Computed values

When amorphous Ta69Si21Pb10 oxide is calculated with r2SCAN+rVV10 (remark: a learned potential made the glass), the mass density is 6.547 g cm⁻³, the Young modulus is 76.0 GPa, the average number of nearest neighbors per cation is 5.25, the average bond length d_avg is 1.966 Å and the formation energy per atom (E_form) is -2.91 eV per atom.

We ran r2SCAN+rVV10 on a-AlHfSiON (25.1 at.% Al, 11.7 at.% Hf, 5 at.% Si, 32.6 at.% O and 25.6 at.% N) (remark: a learned potential made the glass) and found that its mass density is 5.426 g cm⁻³, its Young modulus is 173 GPa, its average number of nearest neighbors per cation is 4.73, its average bond length d_avg is 1.937 Å and its formation energy per atom (E_form) is -2.43 eV per atom.

We ran r²SCAN on a-Zr-N (26 at.% N, balance Zr) (remark: a learned potential made the glass) and found that its mass density is 6.427 g cm⁻³, its ⟨CN⟩ is 10.9, its average bond length d_avg is 2.961 Å and its formation energy per atom (E_form) is -0.808 eV per atom.

When amorphous bismuth tantalum oxide (Bi0.65Ta0.35O1.85) is calculated with r2SCAN+rVV10 (remark: a learned potential made the glass), the mass density is 8.550 g cm⁻³, the Young modulus is 61.6 GPa, the average number of nearest neighbors per cation is 5.60, the average bond length d_avg is 2.190 Å and the formation energy per atom (E_form) is -2.08 eV per atom.

When amorphous Ge38Te25Se23S14 is calculated with r2SCAN+rVV10 (remark: a learned potential made the glass), the mass density is 4.610 g cm⁻³, the Young modulus is 24.1 GPa, the ⟨CN⟩ is 2.75, the average bond length d_avg is 2.478 Å and the formation energy per atom (E_form) is -0.105 eV per atom.

When amorphous Si12Ge8Se56.8S23.2 is calculated with a learned potential, the mass density is 3.198 g cm⁻³, the atomic density (N) is 31.33 atoms/nm³ and the ⟨r⟩ is 2.404.

When a-Sn-Si-In-O (cation ratio Sn:Si:In = 76:14:10) is calculated with r2SCAN+rVV10 (remark: a learned potential made the glass), the mass density is 5.994 g cm⁻³, the Young modulus is 117 GPa, the average number of nearest neighbors per cation is 5.55, the average bond length d_avg is 2.032 Å and the formation energy per atom (E_form) is -1.90 eV per atom.

We ran a learned potential on a-AlSiLaON (19.3 at.% Al, 14.6 at.% Si, 4.6 at.% La, 54.1 at.% O and 7.4 at.% N) and found that its mass density is 3.250 g cm⁻³, its atomic density (N) is 76.98 atoms/nm³ and its coordination number averaged over all cations is 4.52.

When a-SiAlBON (22.3 at.% Si, 16.2 at.% Al, 2 at.% B, 34.5 at.% O and 25 at.% N) is calculated with r2SCAN+rVV10 (remark: a learned potential made the glass), the mass density is 2.869 g cm⁻³, the Young modulus is 162 GPa, the average number of nearest neighbors per cation is 4.03, the average bond length d_avg is 1.740 Å and the formation energy per atom (E_form) is -2.18 eV per atom.

When a-Sb-S-Se (36 at.% S and 13 at.% Se, balance Sb) is calculated with r2SCAN+rVV10 (remark: a learned potential made the glass), the mass density is 4.790 g cm⁻³, the Young modulus is 22.2 GPa, the ⟨CN⟩ is 2.61, the average bond length d_avg is 2.621 Å and the formation energy per atom (E_form) is -0.131 eV per atom.

When a-SiLaON (36.2 at.% Si, 5.9 at.% La, 11 at.% O and 46.9 at.% N) is calculated with r2SCAN+rVV10 (remark: a learned potential made the glass), the mass density is 3.611 g cm⁻³, the Young modulus is 178 GPa, the average number of nearest neighbors per cation is 4.40, the average bond length d_avg is 1.923 Å and the formation energy per atom (E_form) is -1.52 eV per atom.

We ran r2SCAN+rVV10 on a-AlBaSiON (27.3 at.% Al, 8.8 at.% Ba, 7.9 at.% Si, 37 at.% O and 19 at.% N) (remark: a learned potential made the glass) and found that its mass density is 3.742 g cm⁻³, its Young modulus is 119 GPa, its average number of nearest neighbors per cation is 4.79, its average bond length d_avg is 2.129 Å and its formation energy per atom (E_form) is -2.51 eV per atom.

When a-SiYCaON (28.6 at.% Si, 7.3 at.% Y, 4.9 at.% Ca, 31.4 at.% O and 27.8 at.% N) is calculated with r2SCAN+rVV10 (remark: a learned potential made the glass), the mass density is 3.312 g cm⁻³, the Young modulus is 124 GPa, the average number of nearest neighbors per cation is 4.68, the average bond length d_avg is 1.979 Å and the formation energy per atom (E_form) is -2.27 eV per atom.

We ran r2SCAN+rVV10 on a-As-Se-Ga (36 at.% Se and 28 at.% Ga, balance As) (remark: a learned potential made the glass) and found that its mass density is 4.869 g cm⁻³, its Young modulus is 39.7 GPa, its ⟨CN⟩ is 3.19, its average bond length d_avg is 2.461 Å and its formation energy per atom (E_form) is -0.299 eV per atom.

We ran r2SCAN+rVV10 on a-Se-Te-Ge (21 at.% Te and 5 at.% Ge, balance Se) (remark: a learned potential made the glass) and found that its mass density is 4.612 g cm⁻³, its Young modulus is 14.1 GPa, its ⟨CN⟩ is 2.15, its average bond length d_avg is 2.470 Å and its formation energy per atom (E_form) is 0.0592 eV per atom.

When a-Te-Ag-Sb (21 at.% Ag and 9 at.% Sb, balance Te) is calculated with r2SCAN+rVV10 (remark: a learned potential made the glass), the mass density is 6.539 g cm⁻³, the Young modulus is 29.2 GPa, the ⟨CN⟩ is 3.65, the average bond length d_avg is 2.883 Å and the formation energy per atom (E_form) is 0.0367 eV per atom.